W-doped SnO2 (P42/mnm, 2.08% of Sn sites substituted, 5.7×10²⁰ cm⁻³), periodically repeated neutral dopants, lattice constants fixed at the undoped r2SCAN values, no SOC by LAK on r2SCAN geometries (remark: not checked against measurements) => Fermi level position above the CBM 0.837 eV
Br + Y system (two neutral atoms in free space), energies in the center-of-mass system, collision at zero impact parameter, lowest state found by scalar-relativistic CCSD(T) (remark: not checked against measurements) => apsis of the collision at 1 eV 1.904 angstrom, apsis of the collision at 3 eV 1.838 angstrom, apsis of the collision at 10 eV 1.683 angstrom, apsis of the collision at 30 eV 1.459 angstrom, apsis of the collision at 300 eV 0.877 angstrom, apsis of the collision at 1000 eV 0.626 angstrom
InGaZnO4 (amorphous, low density, 4.75 g/cm³), O atom (bonded to 2 In and 1 Ga; 3.45 Å from the defect) at an O vacancy (charge 0; the missing O was bonded to 3 In and 1 Ga; nearest metals In at 2.0 Å, Ga at 2.0 Å, In at 2.2 Å, In at 2.5 Å and Zn at 3.5 Å) by DFT (r2SCAN) (remark: such values missed their lab check; a learned potential made the glass) => ¹⁷O C_Q 4.20 MHz, EFG tensor asymmetry 0.25
V_O defect in the interface region of a-Al2O3 on a-InGaZn4O7, 0.4 Å into the amorphous Al2O3 from interface 2, total charge +2, reaction: H in the O vacancy + H on a nearby anion → the vacancy + H2 by HISS (remark: one path at one site in one model; more than one step, with one saddle converged; not checked against measurements) => forward activation energy 0.95 eV, Ea,rev 0.22 eV
H-transfer step from adsorbed MoHO2F to the Mo(110) surface, MoHO2F* → MoO2F* + H* by RPBE//rev-vdW-DF2 => barrier height from the adsorbed reactant to the transition state 0.18 eV
zinc-blende GaSb (F-43m), P on Ga's site, neutral, 1e20 defects/cm³ by PBEsol (partly with r2SCAN force constants) + T-matrix and Boltzmann transport (remark: the same calculation in r2SCAN missed its lab check; rough, as its electronic state depends on the k-points; the host's gap nearly or wholly closes in this functional; the force constants are rough) => LTC at 300 K with the defect modelled solely by its mass difference ΔM 27.7 W/(m K), lattice thermal conductivity at 300 K with defect scattering from force-constant changes only 11.2 W/(m K)
amorphous oxide of Ga and Zn in the atomic ratio 5:1, O atom (of those within 4 Å) whose 1s level changes most at an O vacancy (charge +2) by DFT (r2SCAN) (remark: such values missed their lab check; a learned potential made the glass; some sites include a lasting rearrangement of the glass) => ¹⁷O C_Q magnitude (mean of 7 sites) 4.94 MHz, minimum magnitude of the ¹⁷O quadrupolar coupling constant C_Q over 7 sites 3.42 MHz, unsigned ¹⁷O QCC (C_Q), max. over 7 sites 6.36 MHz, 1σ dispersion in the magnitude of C_Q (e²qQ/h) for ¹⁷O over 7 sites 1.19 MHz
the reaction MoO(NH2)Cl2* + H* → MoO(NH2)Cl* + HCl* on Mo/N-terminated β-Mo2N(001) by harmonic transition-state theory on RPBE//rev-vdW-DF2 (remark: the program warned about an electronic state; only an estimate, as no saddle converged) => log10 of the forward rate constant in s⁻¹ at 200 °C, per site at unit coverages -12.8, log10 of the forward rate constant in s⁻¹ at 300 °C, per site at unit coverages -7.9, log10 of the forward rate constant in s⁻¹ at 400 °C, per site at unit coverages -4.6, base-10 logarithm of the per-site reverse rate constant in s⁻¹ at 300 °C and unit coverages 8.8
Zn/V co-substituted AlN in the layered hexagonal phase, kept flat, with cation-site fractions of 25% and 12.5%, respectively, zero pressure, one Al30Zn12V6N48 SQS by r2SCAN+rVV10 (remark: the same calculation in HSE06 missed its lab check) => calculated Eg (counting any defect levels) 0.22 eV
amorphous SiO2 with 4.1 OH per nm², etch step (*O)SiF3 + H2O(g) + H2O(g) → *OH + H2O(g) + SiF3(OH)(g) (H2O breaking the last Si-O back bond, with a second H2O as the proton's relay; once the site has reacted with 2 HF), at the Si that starts bonded to F at 1.56, F at 1.57, F at 1.57 and O at 1.60 Å, whose 1.60 Å bond breaks, 1.45 nm² cell by rev-vdW-DF2//r2SCAN+rVV10 (remark: r2SCAN+rVV10 missed its lab check on barriers; one patch of a glass that a learned potential made; one site of one small amorphous model; the surface is metastable, as it has a lower form) => E_act (adsorbed reactants → TS) 0.68 eV, ΔE‡ measured from the separated reactants -0.48 eV, reverse barrier height measured from the adsorbed product state 0.30 eV, ΔE_overall (maximum of later-state minus earlier-state energy, incl. desorption) 1.25 eV
supported Co_4 cluster on θ-TaN(0001) terminated by a complete NH layer at the next N positions, most favorable stacked or standing-up configuration by DFT (PBEsol) (remark: an idealized termination) => minimum Co–Co distance within the cluster 2.31 angstrom, nearest-neighbour distance to surface N 1.89 angstrom, sum of the Bader charges of the cluster atoms 0.84 e, total Hirshfeld spin moment of the cluster 2.8 μB, adhesion energy relative to the free cluster frozen in its supported geometry (positive = bound) 6.58 eV
Co native oxide surface model: wurtzite CoO(0001), 5.7 OH/nm², all bridging, reaction Hf(NEtMe)4 → Hf(NEtMe)3* + NEtMe* (with further changes of bonds; Hf(NEtMe)4 = tetrakis(ethylmethylamido)hafnium), 1.40 nm² slab cell, gas phase at 10 Pa by transition-state theory on r2SCAN+rVV10 (remark: this method missed its lab check on sticking probabilities; a higher saddle may lie on the way; includes a rearrangement of the surface; with estimated vibrations) => log10 of the prefactor of the reaction from the adsorbed state in s⁻¹ at 250 °C 13.6, log10 of the first-order rate constant for reaction of the adsorbed species, in s⁻¹, at 250 °C 5.2